Computed values

According to PET-OMAD-S (machine-learned potential), monoclinic In3Al3As5P [Cm, No. 8] has a volume of 24.9 Å³ per atom.
At the MACE-MPA-0+D3(BJ) (machine-learned potential) level, tetragonal Y5Sc3In4N12 [I-4m2, No. 119] shows a volume of 13.1 Å³ per atom.
At the DFT (LDA) level, rhombohedral AsP3 [R-3m, No. 166] shows a volume of 16.8 Å³ per atom.
According to PET-OMAD-S (machine-learned potential), Si5GeC4 [Cm] has a volume of 12.4 Å³ per atom.